Compound  Space group  System  Functional  Remark  Result
Co2PdNi  R-3m  -  MACE-MPA-0 (machine-learned potential)  -  formation energy 0.06 eV per atom
InGaS3  R32  -  DFT-LDA  -  formation energy -0.68 eV per atom
Al5InN6  Cm  neutral Al-site vacancy (VAl) (site 5 of 5), 36-site supercell  DFT (PBE)  -  net spin moment of the cell 3.002 μB
GeSi2N4  P21/m  (010) surface, 7.5 Å film  DFT (PBE)  -  computed smallest direct gap 0.970 eV
In2PAs  R3m  neutral P vacancy, 28-atom cell  DFT (PBE)  -  mean outward shift of the defect site's first shell of neighbours -0.188 Å; largest shift of a host atom 0.701 Å
Fe3Mo  P63/mmc  neutral Mo-site vacancy (VMo), supercell size: 24 atoms, chemical potential limit: Mo-rich  DFT (PBEsol)  -  formation energy 3.63 eV
ordered PdGe0.5Si0.5(010) surface  Pmn21  11.6 Å slab  r2SCAN meta-GGA  -  density of states within about 0.2 eV of the Fermi level 0.461 states/eV per atom
CSZr2 MAX phase  P63/mmc  neutral S interstitial (S(i)), 32-site supercell  r2SCAN meta-GGA  -  density of states within about 0.4 eV of the Fermi level 0.243 states/eV per atom
W2SSe3  P21/m  sheet, 2 layers  PBE+D3(BJ)  doubtful  electron effective mass 0.74 electron masses
Ga4Na  I4/mmm  substitutional Zr on the Na site (ZrNa), 1 out of 5  DFT (PBEsol)  -  density of states within about 0.4 eV of the Fermi level 0.276 states/eV per atom
Ag3In  P-6m2  -  DFT (PBE)  -  lattice constant a 3.081 Å; lattice constant c 9.498 Å; density 9.322 g/cm³; mean distance to the nearest neighbour 2.938 Å; shortest distance between two atoms 2.908 Å
ordered SnS1.5Se0.5  R-3m  -  HSE03  -  computed band gap 1.29 eV